Compound  Symmetry  Functional  ⟨dNN⟩ (Pt site, 6-fold coordination) [Å]
NbPtSe4  #10  r2SCAN+D3(BJ)  2.537